DFT results

fluorite-type LaH2 (Fm-3m), -0.5% biaxial strain in the (001) plane
functional: DFT (LDA)
density of states within about 0.2 eV of the Fermi energy: 0.321 states/eV per atom
mean magnitude of the group velocity on the Fermi surface: 5.032 10⁵ m/s

AgPd2Sn (P-6m2), cell parameters taken from Au2AgSn
functional: DFT-r2SCAN
theoretical VBM–CBM gap: 0.00 eV